Crystal	Symmetry	Functional	Γ-point frequency of the computational cell's topmost phonon branch [cm-1]
NaO₃Ta	No. 161	PET-OMat-S (machine-learned potential)	926.2